Relaxed structures from a DFT study of interstitial H near the interface of amorphous SiO2 on β-Ga2O3(-201)

They can include metastable forms and reference structures, such as a clean host or a free molecule. Learned potentials proposed many of the starting structures, and made any amorphous part.

A periodic cell (Ga120HO312Si66, net moment 1 μB), relaxed in HSE06:
499
Lattice="10.9108 10.5813 0 -10.2616 10.5813 0 0 0 27.0751" pbc="T T T"
Ga -6.482 6.847 0.315
Ga 4.105 6.848 0.31
Ga -2.266 11.188 0.375
Ga 8.32 11.188 0.378
Ga -0.325 2.908 0.667
Ga 1.755 4.779 0.699
Ga 0 13.489 0.667
Ga 2.081 15.359 0.701
O -0.808 1.127 0.846
O 3.508 5.18 0.84
O -0.483 11.708 0.845
O 3.832 15.761 0.845
O -4.765 7.191 0.923
O 5.821 7.19 0.921
O -2.54 9.413 0.909
O 8.046 9.413 0.909
O 1.428 3.042 1.118
O -1.615 6.548 1.056
O 1.753 13.622 1.118
O -1.29 17.13 1.055
O -8.189 10.918 1.218
O 2.396 10.916 1.219
Ga -4.208 8.853 1.342
O 0.176 8.9 1.272
Ga 6.378 8.852 1.341
O 0.5 19.483 1.272
O -7.549 8.014 1.391
O 3.038 8.012 1.39
O -3.321 12.234 1.413
O 7.265 12.234 1.416
O -4.295 4.487 1.479
O -5.45 10.124 1.538
O 5.137 10.123 1.541
O -6.145 12.974 1.492
O 4.441 12.973 1.494
O -3.97 15.069 1.477
O -1.519 3.876 1.593
O -1.195 14.457 1.592
O 0.831 5.995 1.695
O 1.156 16.577 1.695
Ga -5.707 14.683 2.222
Ga 4.879 14.683 2.224
Ga -3.149 3.245 2.311
Ga -4.009 6.116 2.344
Ga -1.552 8.478 2.285
Ga -10.112 10.673 2.284
Ga 0.475 10.673 2.283
Ga -4.943 11.808 2.345
Ga 5.643 11.808 2.347
Ga -2.824 13.825 2.309
Ga -3.684 16.697 2.343
Ga -1.228 19.059 2.285
Ga 1.487 7.558 2.434
Ga -7.062 9.623 2.425
Ga 3.525 9.622 2.426
Ga -7.787 12.691 2.412
Ga 2.799 12.69 2.413
Ga 1.81 18.14 2.435
Ga -0.898 5.48 2.546
Ga -0.574 16.061 2.546
O -3.386 8.019 2.985
O 7.199 8.018 2.985
O 0.783 1.542 3.307
O -8.88 9.324 3.335
O 1.707 9.323 3.335
O -1.061 10.071 3.265
O 9.524 10.071 3.266
O 1.107 12.123 3.306
O 2.972 3.698 3.396
O -5.516 5.693 3.391
O 5.07 5.693 3.389
O -0.552 7.3 3.423
O 3.296 14.278 3.397
O -0.228 17.882 3.423
O -2.635 5.339 3.461
O -6.785 11.338 3.468
O 3.802 11.337 3.469
O -4.479 13.463 3.466
O 6.107 13.463 3.468
O -2.31 15.921 3.46
O -3.894 10.692 3.643
O 6.692 10.692 3.645
O -2.054 2.286 3.661
O 0.132 4.391 3.736
O -6.047 8.548 3.682
O 4.539 8.547 3.683
O -1.729 12.867 3.659
O 0.457 14.972 3.736
O 2.321 6.544 3.794
O 2.645 17.125 3.794
Ga -0.36 2.696 4.205
Ga 1.841 4.83 4.242
Ga -2.228 11.197 4.177
Ga 8.358 11.197 4.178
Ga -0.036 13.277 4.204
Ga 2.166 15.411 4.242
Ga -6.544 6.885 4.272
Ga 4.043 6.884 4.272
Ga -4.395 9.06 4.267
Ga 6.191 9.06 4.267
Ga -9.04 9.422 5.233
Ga 1.546 9.422 5.233
Ga -2.81 5.229 5.303
Ga -0.649 7.323 5.292
Ga -6.846 11.518 5.314
Ga 3.74 11.518 5.315
Ga -4.662 13.66 5.275
Ga 5.924 13.661 5.277
Ga -2.485 15.81 5.302
Ga -0.324 17.905 5.292
O -7.366 9.839 5.849
O 3.22 9.839 5.849
O -3.299 3.555 5.867
O -1.12 5.652 5.893
O 1.031 7.771 5.854
O -5.163 11.987 5.877
O 5.423 11.987 5.878
O -2.974 14.136 5.866
O -0.795 16.233 5.892
O 1.355 18.353 5.854
O -4 6.415 6.035
O 6.586 6.415 6.034
O -1.856 8.511 6.004
O 8.731 8.511 6.004
O -10.202 10.618 6.021
O 0.385 10.617 6.021
O -0.486 2.811 6.075
O 1.685 4.915 6.104
O -6.733 7.028 6.112
O 3.853 7.027 6.112
O -4.565 9.165 6.088
O 6.021 9.165 6.088
O -2.364 11.298 6.053
O 8.222 11.298 6.054
O -7.997 12.722 6.094
O 2.589 12.722 6.094
O -0.162 13.393 6.075
O -5.817 14.833 6.092
O 4.769 14.833 6.093
O 2.009 15.496 6.104
Ga -1.194 10.042 7.037
Ga 9.393 10.042 7.038
Ga 0.701 1.562 7.086
Ga -2.283 2.462 7.077
Ga 2.898 3.671 7.122
Ga -0.076 4.547 7.11
Ga -5.531 5.792 7.105
Ga 5.056 5.791 7.104
Ga 2.085 6.668 7.087
Ga -3.385 7.926 7.106
Ga 7.201 7.926 7.106
Ga -6.352 8.803 7.125
Ga 4.235 8.803 7.125
Ga -4.166 10.944 7.131
Ga 6.421 10.944 7.132
Ga 1.025 12.143 7.086
Ga -1.958 13.043 7.076
Ga 3.223 14.252 7.123
Ga 0.249 15.128 7.11
Ga 2.409 17.25 7.087
O -1.088 1.225 8.09
O 3.275 5.415 8.123
O 0.536 6.088 8.121
O -5.14 7.553 8.097
O 5.446 7.553 8.097
O -7.906 8.206 8.104
O 2.68 8.205 8.104
O -2.973 9.683 8.083
O 7.613 9.683 8.084
O -5.736 10.362 8.113
O 4.851 10.362 8.113
O -0.764 11.806 8.089
O 3.599 15.997 8.123
O 0.86 16.669 8.121
O 1.102 3.318 8.161
O -1.636 3.956 8.162
O -3.487 12.465 8.163
O 7.099 12.465 8.164
O 1.427 13.9 8.161
O -1.311 14.537 8.161
O -4.485 4.725 8.325
O -2.336 6.82 8.297
O -0.176 8.956 8.253
O -8.561 11.072 8.327
O 2.025 11.072 8.327
O -4.16 15.306 8.324
O -2.011 17.401 8.296
O 0.149 19.537 8.253
O -6.339 13.198 8.385
O 4.247 13.198 8.385
Ga -0.645 7.282 8.829
Ga -0.321 17.864 8.829
Ga -2.807 5.152 8.908
Ga -9.074 9.394 8.858
Ga 1.512 9.394 8.858
Ga -2.483 15.733 8.907
Ga -6.886 11.531 8.973
Ga 3.701 11.531 8.973
Ga 5.926 13.65 8.968
Ga -4.66 13.65 8.967
Ga -1.232 1.336 9.931
Ga -0.907 11.916 9.93
Ga 0.956 3.423 10.036
Ga 3.132 5.521 9.976
Ga -5.312 7.668 9.959
Ga 5.274 7.667 9.959
Ga -3.155 9.817 9.951
Ga 7.431 9.818 9.952
Ga 1.281 14.005 10.036
Ga 3.456 16.103 9.976
O -3.592 8.091 10.405
O 6.995 8.091 10.404
O -1.433 10.247 10.406
O 9.153 10.247 10.406
O -5.764 5.968 10.471
O 4.823 5.967 10.471
O 0.416 1.772 10.581
O 2.633 3.877 10.614
O 0.74 12.353 10.581
O 2.957 14.459 10.614
O -0.76 7.303 10.682
O -6.395 8.912 10.686
O 4.192 8.912 10.686
O 1.318 9.411 10.691
O -0.435 17.885 10.682
O 1.643 19.993 10.692
O -2.916 5.2 10.781
O 2.037 6.764 10.769
O -4.28 10.943 10.821
O 6.307 10.944 10.822
O -7.114 11.724 10.787
O 3.472 11.724 10.787
O -4.63 13.821 10.822
O 5.956 13.821 10.823
O -2.591 15.782 10.781
O 2.361 17.346 10.77
O -0.22 4.573 10.934
O 0.105 15.155 10.934
O -1.94 12.868 11.261
O 8.647 12.868 11.262
Ga -2.607 7.036 11.606
Ga -0.362 9.168 11.605
Ga -2.282 17.617 11.606
Ga -0.037 19.75 11.605
Ga 0.501 6.181 11.687
Ga -7.884 8.366 11.74
Ga 2.702 8.366 11.739
Ga 0.826 16.763 11.687
Ga -4.523 15.502 11.804
Ga 6.063 15.503 11.803
Ga -8.771 11.279 11.904
Ga 1.815 11.279 11.903
Ga -1.811 4.137 11.981
Ga -5.921 10.449 11.951
Ga 4.666 10.45 11.951
Ga -3.84 12.42 11.97
Ga 6.746 12.421 11.973
Ga -6.722 13.377 12.014
Ga 3.864 13.377 12.013
Ga -1.486 14.718 11.98
O -1.938 8.646 12.456
O 8.648 8.646 12.455
O -4.218 6.474 12.626
O 6.368 6.474 12.625
O 0.119 10.749 12.633
O 10.706 10.75 12.633
O -7.646 10.001 12.68
O 2.94 10.001 12.68
O 4.196 4.416 12.83
O 0.69 7.855 12.831
O -5.502 12.167 12.775
O 5.084 12.167 12.776
O 4.521 14.997 12.829
O 1.015 18.438 12.832
O 1.926 2.306 12.926
O -1.624 5.945 12.944
Ga -1.138 11.989 12.913
Ga 9.448 11.99 12.914
O 2.251 12.888 12.925
O -1.299 16.528 12.944
O 1.42 5.157 13.017
O -6.935 7.28 13.008
O 3.651 7.28 13.008
O 1.744 15.739 13.017
O -4.888 9.371 13.178
O 5.698 9.371 13.178
O -3.29 14.267 13.169
O 7.298 14.264 13.171
O -0.899 3.099 13.34
O -2.777 11.322 13.333
O 7.809 11.323 13.335
O -0.575 13.681 13.339
Ga -3.111 9.511 13.524
Ga 7.475 9.512 13.524
Ga 3.095 5.68 13.585
Ga 3.42 16.26 13.585
Ga 0.841 3.538 13.732
Ga -5.202 7.637 13.717
Ga 5.384 7.637 13.716
Ga 1.165 14.12 13.73
Si -2.186 6.571 14.412
Si -1.861 17.154 14.412
O -3.205 7.85 14.518
Si 0.543 7.879 14.461
O 7.381 7.851 14.518
Si 0.869 18.462 14.462
Si -3.61 3.865 14.823
Si -3.287 14.449 14.821
O 0.844 9.378 14.945
O 1.169 19.962 14.946
O -0.822 7.217 15.039
O -0.497 17.8 15.038
O 1.651 6.861 15.061
O 1.975 17.445 15.063
O -2.805 5.252 15.156
O -2.48 15.835 15.155
O 0.746 4.185 15.443
O -5.754 7.25 15.406
O 4.833 7.25 15.405
O 1.07 14.768 15.441
O -2.622 13.132 15.515
O 7.967 13.132 15.52
O -4.775 14.553 15.494
O 5.812 14.551 15.494
O 3.138 5.159 15.642
O -1.013 10.985 15.625
O 9.573 10.983 15.631
O 3.462 15.739 15.638
Si 1.499 5.495 15.944
Si 1.823 16.077 15.942
Si -10.109 10.445 16.096
Si 0.475 10.445 16.092
O 1.14 1.145 16.295
O 1.466 11.725 16.289
Si 4.173 4.101 16.404
Si -2.171 11.857 16.39
Si 8.416 11.856 16.396
O -7.04 13.384 16.435
O 3.546 13.383 16.429
Si 4.496 14.681 16.401
Si -5.73 8.04 16.766
Si 4.856 8.041 16.765
O -6.679 9.378 16.84
O 3.906 9.378 16.839
O -3.414 10.941 16.893
O 7.171 10.943 16.898
O -4.207 8.492 17.152
O 6.379 8.494 17.151
Si -8.155 12.589 17.297
Si 2.432 12.587 17.291
O 0.941 5.93 17.369
O 0.504 9.563 17.433
O 1.267 16.508 17.368
O 0.834 20.141 17.434
O -1.379 12.32 17.708
O 9.209 12.315 17.714
O 4.487 4.588 17.921
O 4.805 15.167 17.919
O -6.335 7.152 17.998
O 4.252 7.153 17.998
Si -3.843 9.806 18.005
Si 6.741 9.806 18.007
O -2.518 4.146 18.19
O -7.248 11.639 18.208
O 3.34 11.64 18.203
O -2.196 14.732 18.188
O 1.283 2.944 18.335
Si -6.782 10.117 18.288
Si 3.803 10.116 18.287
O 1.605 13.522 18.329
Si 0.169 6.273 18.75
O -1.451 6.42 18.703
O -1.121 17.002 18.706
Si -5.723 5.911 18.809
Si 4.867 5.915 18.81
O -4.123 6.13 18.821
O -5.231 10.146 18.826
O 5.353 10.141 18.828
O -3.794 16.72 18.824
Si 0.499 16.85 18.751
Si -2.16 2.734 18.873
Si 0.988 9.212 18.932
Si -1.838 13.318 18.867
Si 1.318 19.788 18.933
O -2.6 9.546 19.02
O 7.982 9.544 19.024
Si -2.697 5.468 19.108
O -8.007 9.448 19.139
O 2.575 9.451 19.137
Si -2.37 16.053 19.108
O 0.744 7.663 19.28
O 1.077 18.239 19.282
O -3.2 12.781 19.569
O 7.387 12.781 19.575
Si 0.607 3.452 19.727
O 0.537 5.064 19.736
Si 0.931 14.028 19.722
O 0.866 15.64 19.735
O -0.041 10.1 19.829
O 0.286 20.671 19.83
O -0.887 2.845 19.855
O -0.566 13.426 19.85
O 4.297 5.889 20.324
Si -1.586 9.805 20.266
Si 9.001 9.803 20.266
O 4.617 16.465 20.323
O -2.693 4.977 20.647
O -2.368 15.561 20.647
O 1.386 3.068 21.063
O -2.156 11.04 21.115
O 8.444 11.045 21.111
Si -3.32 12.14 21.062
Si 7.271 12.136 21.066
O 1.707 13.635 21.057
H -4.455 8.399 21.213
O -1.481 8.565 21.304
O 5.831 11.447 21.307
O -4.768 11.467 21.299
O -1.17 19.147 21.307
O -7.27 10.285 21.723
O 3.327 10.266 21.728
Si 4.388 5.588 21.931
Si 4.708 16.16 21.93
Si -3.291 4.354 22.022
Si -2.965 14.938 22.022
O 3.86 12.868 22.134
O -2.935 13.321 22.088
O 7.649 13.318 22.092
Si -6.131 11.405 22.166
Si 4.461 11.391 22.165
O -6.729 12.883 22.154
O -4.53 15.304 22.158
O 6.055 15.301 22.157
Si 2.331 3.342 22.337
O 3.028 4.797 22.338
Si 2.658 13.906 22.327
O 3.351 15.363 22.329
O 0.885 8.789 22.536
O 1.202 19.384 22.53
Si -0.761 8.659 22.759
Si -8.429 9.787 22.81
Si 2.166 9.773 22.815
Si -0.443 19.246 22.76
O -6.087 6.855 22.923
O 4.515 6.871 22.915
O -2.328 4.925 23.174
O -2.001 15.508 23.173
O -9.073 11.18 23.278
O 1.52 11.167 23.279
O -1.302 10.004 23.5
O 9.276 10.008 23.503
O -1.272 7.348 23.561
O -0.944 17.932 23.563
O 1.474 3.099 23.717
O -5.736 11.111 23.703
O 4.847 11.114 23.708
O 1.808 13.666 23.71
O -7.54 9.197 24.016
O 3.054 9.189 24.025
Si -2.321 6.23 24.128
Si -1.993 16.811 24.128
O -3.857 6.651 24.247
O 6.734 6.653 24.249
Si 0.93 1.721 24.385
Si -5.371 7.181 24.374
Si 5.222 7.188 24.372
Si 1.261 12.292 24.382
O -5.072 8.767 24.612
O 5.525 8.773 24.617
Si -6.198 9.892 24.637
Si 4.394 9.893 24.643
O -0.646 1.599 24.739
O -0.315 12.175 24.735
Si -1.256 10.829 24.888
Si 9.326 10.831 24.891
O -1.87 5.815 25.604
O -6.295 6.691 25.588
O 4.294 6.695 25.582
O -1.541 16.394 25.603
O -2.569 11.321 25.654
O 8.012 11.322 25.658
O -8.574 11.997 25.797
O 2.015 11.992 25.797
O -0.666 9.705 25.916
O 9.919 9.706 25.916
O -6.508 10.446 26.126
O 4.082 10.444 26.132
O 0.226 7.236 26.312
O -8.793 9.375 26.332
O 1.794 9.373 26.333
O 0.551 17.819 26.312
O 0.115 4.643 26.722
Si 0.363 8.784 26.7
Si -8.003 10.743 26.666
Si 2.585 10.74 26.669
O 0.443 15.224 26.723
Si 0.687 19.367 26.7
Si -0.804 6.047 26.771
Si -0.477 16.629 26.772

A periodic cell (Ga120HO312Si66, charge -1), relaxed in HSE06:
499
Lattice="10.9108 10.5813 0 -10.2616 10.5813 0 0 0 27.0751" pbc="T T T"
Ga -6.487 6.857 0.285
Ga 3.994 6.859 0.368
Ga -2.276 11.197 0.367
Ga 8.299 11.223 0.458
Ga -0.35 2.917 0.68
Ga 1.732 4.77 0.706
Ga -0.023 13.506 0.673
Ga 2.041 15.392 0.692
O -0.496 11.721 0.845
O 3.799 15.783 0.823
O -0.822 1.14 0.881
O 3.477 5.17 0.906
O -4.779 7.199 0.92
O 5.746 7.199 0.886
O -2.556 9.423 0.902
O 7.993 9.431 0.904
O 1.418 3.018 1.082
O -1.625 6.57 1.071
O 1.736 13.645 1.096
O -1.384 17.147 1.145
O -8.228 10.868 1.153
O 2.42 10.925 1.198
O 0.409 19.493 1.248
Ga -4.225 8.863 1.329
O 0.172 8.914 1.28
Ga 6.326 8.854 1.318
O -7.564 8.02 1.366
O 2.973 8.031 1.436
O -3.329 12.248 1.403
O -4.314 4.501 1.49
O -5.463 10.14 1.505
O 7.24 12.247 1.496
O -6.16 12.977 1.488
O 4.432 12.988 1.497
O -3.988 15.075 1.473
O -1.545 3.885 1.604
O 5.105 10.135 1.558
O -1.21 14.479 1.604
O 0.809 5.988 1.706
O 1.097 16.624 1.657
Ga -5.723 14.685 2.234
Ga 4.859 14.699 2.228
Ga -1.571 8.475 2.272
Ga -10.141 10.663 2.281
Ga 0.447 10.679 2.288
Ga -4.953 11.814 2.326
Ga -2.84 13.84 2.316
Ga -3.7 16.707 2.32
Ga -1.273 19.052 2.289
Ga -4.029 6.131 2.352
Ga -7.081 9.633 2.384
Ga 3.489 9.637 2.443
Ga 5.611 11.818 2.386
Ga -7.805 12.689 2.396
Ga 2.781 12.704 2.39
Ga 7.738 13.849 2.354
Ga 1.796 18.155 2.412
Ga 1.431 7.56 2.478
Ga -0.914 5.475 2.557
Ga -0.604 16.079 2.598
O -3.402 8.024 2.979
O 7.15 8.014 2.966
O 0.771 1.535 3.295
O -8.914 9.323 3.314
O -1.088 10.072 3.258
O 9.485 10.072 3.264
O 1.091 12.138 3.283
O 2.954 3.68 3.404
O -5.542 5.713 3.387
O 5.055 5.704 3.38
O -0.552 7.311 3.424
O 1.677 9.347 3.353
O -6.815 11.33 3.444
O 3.272 14.293 3.381
O -0.261 17.887 3.446
O -2.652 5.343 3.47
O 3.783 11.357 3.474
O -4.492 13.466 3.463
O 6.079 13.488 3.494
O -2.345 15.906 3.476
O -3.912 10.697 3.627
O -2.065 2.289 3.683
O 0.121 4.376 3.736
O -6.067 8.562 3.656
O 4.505 8.554 3.691
O 6.665 10.694 3.67
O -1.739 12.868 3.655
O 0.454 14.977 3.732
O 2.298 6.535 3.805
O 2.625 17.131 3.768
Ga -0.365 2.681 4.22
Ga 1.828 4.817 4.249
Ga -2.248 11.201 4.174
Ga 8.335 11.2 4.195
Ga -0.047 13.282 4.204
Ga -6.57 6.907 4.265
Ga 4.022 6.883 4.271
Ga -4.417 9.069 4.258
Ga 6.162 9.057 4.267
Ga 2.159 15.421 4.25
Ga -9.059 9.428 5.227
Ga 1.537 9.433 5.249
Ga -2.814 5.227 5.319
Ga -0.653 7.329 5.299
Ga -6.867 11.52 5.297
Ga 3.729 11.529 5.322
Ga -4.674 13.657 5.275
Ga 5.918 13.667 5.305
Ga -2.5 15.808 5.316
Ga -0.336 17.912 5.312
O -7.377 9.836 5.829
O 1.354 18.353 5.847
O -3.3 3.555 5.881
O -1.118 5.654 5.883
O 1.027 7.777 5.855
O 3.213 9.848 5.854
O -5.178 11.979 5.859
O 5.412 11.989 5.883
O -2.985 14.129 5.865
O -0.803 16.23 5.89
O -4.008 6.417 6.035
O 6.577 6.417 6.039
O -1.863 8.515 6
O 8.723 8.52 6.013
O -10.214 10.623 6.022
O 0.372 10.629 6.022
O -2.375 11.298 6.048
O -0.49 2.81 6.086
O 1.678 4.912 6.106
O -6.743 7.037 6.106
O 3.845 7.026 6.111
O -4.573 9.166 6.078
O 6.008 9.16 6.089
O 8.211 11.301 6.069
O -8.011 12.719 6.092
O 2.574 12.733 6.09
O -0.169 13.397 6.072
O -5.825 14.833 6.088
O 4.756 14.844 6.098
O 2.004 15.505 6.105
Ga -1.203 10.044 7.04
Ga 0.685 1.562 7.109
Ga -2.287 2.46 7.11
Ga 2.89 3.666 7.123
Ga -0.081 4.546 7.114
Ga -5.538 5.799 7.11
Ga 5.047 5.791 7.108
Ga 2.082 6.666 7.088
Ga -3.392 7.928 7.106
Ga 7.197 7.929 7.109
Ga -6.364 8.809 7.122
Ga 4.233 8.803 7.125
Ga 9.385 10.055 7.063
Ga -4.175 10.944 7.125
Ga 6.414 10.948 7.139
Ga 1.018 12.15 7.091
Ga -1.966 13.043 7.078
Ga 3.213 14.26 7.131
Ga 0.242 15.132 7.114
Ga 2.403 17.259 7.095
O -1.096 1.227 8.123
O 3.273 5.413 8.121
O 0.533 6.09 8.115
O 5.442 7.549 8.097
O -5.144 7.561 8.095
O -7.912 8.214 8.105
O 2.677 8.205 8.099
O -2.975 9.685 8.081
O 7.607 9.678 8.083
O -5.74 10.362 8.104
O 4.844 10.36 8.111
O -0.767 11.81 8.091
O 3.597 16.01 8.127
O 0.856 16.671 8.117
O 1.103 3.318 8.164
O -1.64 3.975 8.152
O -0.176 8.955 8.244
O -3.497 12.463 8.152
O 7.073 12.472 8.158
O 1.422 13.905 8.162
O -1.317 14.536 8.155
O 0.156 19.529 8.245
O -4.491 4.728 8.326
O -2.338 6.82 8.288
O -8.554 11.066 8.321
O 2.022 11.072 8.324
O -4.16 15.303 8.319
O -2.008 17.398 8.29
O -6.337 13.194 8.376
O 4.238 13.197 8.374
Ga -0.649 7.282 8.825
Ga -0.321 17.864 8.836
Ga -2.814 5.155 8.919
Ga -9.079 9.4 8.873
Ga 1.511 9.391 8.856
Ga -2.484 15.733 8.906
Ga -6.884 11.531 8.974
Ga 3.699 11.531 8.969
Ga -4.661 13.648 8.965
Ga 5.912 13.657 8.979
Ga -0.88 11.913 9.937
Ga -1.257 1.35 10.009
Ga 0.964 3.401 10.044
Ga 3.13 5.514 9.977
Ga -5.297 7.678 9.963
Ga 5.281 7.658 9.96
Ga -3.131 9.811 9.957
Ga 7.458 9.793 9.954
Ga 1.301 14.012 10.045
Ga 3.47 16.114 9.987
O -3.572 8.086 10.405
O 7.007 8.067 10.395
O -1.406 10.24 10.397
O 9.177 10.222 10.389
O -5.749 5.981 10.476
O 4.827 5.955 10.461
O 0.436 1.747 10.572
O 2.645 3.864 10.606
O 0.769 12.353 10.579
O 2.978 14.465 10.607
O -0.749 7.292 10.674
O -6.381 8.916 10.694
O 4.2 8.901 10.683
O 1.333 9.399 10.685
O -0.423 17.876 10.683
O 1.654 19.994 10.704
O -2.92 5.209 10.786
O 2.035 6.749 10.772
O -4.251 10.94 10.825
O 6.328 10.915 10.811
O -7.088 11.722 10.785
O 3.501 11.723 10.783
O -4.61 13.811 10.817
O 5.879 13.824 10.83
O -2.576 15.766 10.775
O 2.376 17.354 10.785
O -0.221 4.537 10.948
O 0.123 15.159 10.935
O 8.529 12.968 11.082
O -1.911 12.86 11.264
Ga -2.588 7.017 11.611
Ga -0.336 9.165 11.605
Ga -2.262 17.601 11.598
Ga -0.029 19.765 11.622
Ga 0.485 6.16 11.69
Ga 2.711 8.358 11.738
Ga 0.837 16.773 11.707
Ga -7.872 8.371 11.76
Ga -4.51 15.492 11.786
Ga 6.088 15.511 11.804
Ga -1.823 4.022 11.946
Ga 4.694 10.45 11.946
Ga -8.77 11.279 11.908
Ga 1.852 11.297 11.915
Ga 6.837 12.396 11.928
Ga -5.9 10.448 11.957
Ga -3.81 12.415 11.977
Ga -6.703 13.364 12.009
Ga 3.95 13.38 11.986
Ga -1.459 14.712 11.983
O -1.913 8.643 12.444
O 8.655 8.631 12.442
O -4.198 6.482 12.644
O 6.385 6.455 12.607
O 0.152 10.749 12.629
O 10.724 10.739 12.642
O -7.625 10.01 12.682
O 2.964 10 12.672
O 4.216 4.406 12.821
O 0.722 7.843 12.821
O -5.474 12.164 12.775
O 5.161 12.156 12.758
O 4.547 15.009 12.834
O 1.028 18.44 12.849
O 1.948 2.3 12.917
O -1.581 5.94 12.934
Ga -1.104 11.989 12.919
O 2.311 12.898 12.917
O -1.276 16.517 12.935
O 1.435 5.14 12.998
O -6.911 7.292 13.033
O 3.665 7.27 13.009
O 1.769 15.741 13.015
O -3.571 3.707 13.14
O 5.698 9.347 13.173
O -4.855 9.373 13.181
O -3.242 14.245 13.16
O -0.884 3.008 13.336
O -2.739 11.316 13.344
O 7.855 11.289 13.31
O -0.524 13.675 13.335
Ga -3.077 9.504 13.527
Ga 7.471 9.49 13.501
Ga 9.588 11.812 13.529
Ga 3.107 5.664 13.575
Ga 3.44 16.265 13.586
Ga 0.846 3.527 13.705
Ga -5.178 7.646 13.737
Ga 5.403 7.606 13.703
Ga 1.216 14.119 13.734
Si -2.131 6.571 14.4
Si -1.828 17.145 14.409
O 7.405 7.835 14.495
O -3.148 7.852 14.525
Si 0.598 7.856 14.453
Si 0.888 18.476 14.491
Si -3.581 3.893 14.788
Si -3.232 14.431 14.812
O 0.912 9.358 14.919
O 1.701 6.825 15.044
O -0.767 7.209 15.038
O -0.472 17.777 15.04
O 1.167 19.971 14.967
O -2.743 5.249 15.148
O -2.445 15.824 15.148
O 1.999 17.448 15.07
O 0.777 4.166 15.417
O 4.919 7.175 15.4
O -5.68 7.307 15.447
O 9.676 11.225 15.407
O 5.846 14.618 15.439
O 1.125 14.77 15.447
O -2.53 13.136 15.512
O 7.918 13.123 15.486
O -4.722 14.515 15.471
O 3.506 15.763 15.639
O 3.182 5.125 15.654
O -0.914 10.984 15.651
Si 1.544 5.458 15.935
Si 1.865 16.087 15.957
Si 0.576 10.418 16.081
Si -10.098 10.417 16.189
O -9.02 11.674 16.232
O 1.586 11.682 16.263
Si -2.072 11.872 16.4
Si 8.47 11.88 16.355
O -6.959 13.341 16.42
O 3.639 13.384 16.386
Si -6.027 14.645 16.396
Si 4.553 14.708 16.375
Si 4.996 7.978 16.752
Si -5.645 8.08 16.817
O 4.066 9.328 16.797
O -6.582 9.416 16.911
O 7.353 10.834 16.875
O -3.32 10.97 16.904
O 6.525 8.406 17.138
O -4.122 8.53 17.229
Si -8.107 12.543 17.25
Si 2.566 12.543 17.252
O 0.974 5.901 17.35
O 0.643 9.51 17.405
O 1.351 16.497 17.4
O 0.425 20.318 17.497
O -1.646 1.813 17.631
O -1.283 12.348 17.713
O 4.602 4.554 17.904
O 4.899 15.172 17.891
O 4.391 7.114 17.999
O -6.248 7.159 18.023
Si 6.916 9.707 18.006
Si -3.749 9.867 18.046
O 3.512 11.599 18.13
O 1.298 2.953 18.216
O -2.468 4.179 18.203
Si 3.969 10.076 18.238
O -7.217 11.663 18.246
O 1.741 13.451 18.306
O -1.996 14.774 18.262
Si -6.691 10.165 18.351
Si -2.11 2.743 18.838
Si -5.643 5.902 18.806
Si 4.991 5.867 18.81
Si 0.261 6.239 18.76
O -1.358 6.429 18.759
O 5.511 10.088 18.789
Si 0.673 16.826 18.831
O -0.946 17.05 18.828
O -4.046 6.146 18.872
Si 1.157 9.152 18.894
O -5.12 10.254 18.865
Si -1.679 13.336 18.901
O -3.669 16.673 18.877
Si -2.618 5.483 19.144
O 2.74 9.412 19.089
O 8.083 9.425 19.088
O -2.488 9.644 19.055
Si -2.205 16.093 19.181
O 0.906 7.609 19.267
O -7.804 9.465 19.274
O 7.447 12.769 19.54
O 1.396 18.083 19.455
Si 0.668 3.399 19.639
O 0.628 5.014 19.727
O -3.02 12.832 19.669
Si 1.103 13.946 19.716
O 1.016 15.547 19.748
O -0.835 2.829 19.814
O 0.147 10.036 19.801
O -0.395 13.364 19.869
Si 1.758 19.542 19.996
O 0.396 20.43 20.108
Si -1.403 9.835 20.25
O 4.369 5.843 20.306
O 4.664 16.398 20.303
Si 9.069 9.684 20.36
O -2.602 4.977 20.679
O -2.193 15.635 20.73
O 1.483 2.915 20.915
Si 7.355 12.107 21.029
O 1.932 13.491 21.006
O 8.536 11.033 21.056
O -1.759 11.14 21.107
Si -2.954 12.199 21.172
O -1.417 8.588 21.284
H -6.452 10.274 21.322
O 5.891 11.455 21.274
O -1.352 19.113 21.518
O 2.278 19.381 21.527
O -4.292 11.469 21.63
O 3.387 10.246 21.733
O -6.54 12.775 21.838
Si 4.43 5.461 21.895
Si 4.763 16.087 21.901
Si -3.224 4.317 22.025
Si -5.833 11.36 22.075
O 7.742 13.283 22.066
Si -2.851 14.986 22.056
O -4.451 15.217 22.079
O 6.116 15.238 22.13
Si 2.464 3.134 22.161
Si 4.577 11.304 22.206
O -2.583 13.401 22.167
O 3.095 4.616 22.253
O 3.423 15.276 22.318
O 3.961 12.768 22.391
Si 2.751 13.816 22.354
O 0.926 8.774 22.526
Si -0.719 8.647 22.751
Si 2.213 9.749 22.802
O -6.049 6.78 22.882
O 4.433 6.698 22.951
Si -8.971 9.268 23.009
O -9.16 10.877 23.122
Si -1.049 19.247 23.112
O -2.31 4.895 23.215
O 1.567 11.133 23.287
O -2.078 15.623 23.297
O 0.55 19.122 23.444
O 1.626 2.787 23.521
O -1.228 7.321 23.527
O -1.274 9.973 23.517
O 8.722 10.134 23.609
O 5.077 10.842 23.671
O -6.009 11.101 23.662
O 1.799 13.645 23.681
O -7.681 8.996 23.941
O -1.868 18.132 23.924
O 3.089 9.125 23.999
Si -2.295 6.232 24.121
Si 0.929 1.489 24.196
O -3.817 6.7 24.219
Si -5.351 7.175 24.311
O -5.148 8.784 24.404
Si 1.299 12.267 24.378
Si -2.427 16.706 24.426
O -0.658 1.561 24.531
Si 4.925 6.958 24.501
Si -6.378 9.793 24.512
Si 4.457 9.731 24.647
O 6.256 6.077 24.685
O 5.467 8.491 24.724
O -0.271 12.14 24.75
Si -1.233 10.81 24.896
Si 9.168 10.973 24.91
O -1.87 5.856 25.616
O -6.243 6.715 25.563
O 3.83 6.693 25.639
O -2.551 11.325 25.64
O -8.647 11.816 25.66
O 8.006 11.617 25.788
O 2.09 11.987 25.776
O -1.758 16.261 25.8
O -0.669 9.69 25.939
O 9.797 9.825 25.907
O -6.616 10.249 26.054
O 4.12 10.377 26.097
O 0.242 7.236 26.337
O -8.929 9.269 26.295
O 1.803 9.379 26.32
O 0.274 17.855 26.271
Si -8.091 10.615 26.606
O 0.09 4.647 26.735
Si 0.381 8.786 26.711
Si 2.633 10.725 26.65
O 0.387 15.255 26.734
Si 0.505 19.389 26.661
Si -0.807 6.064 26.788
Si -0.605 16.611 26.844
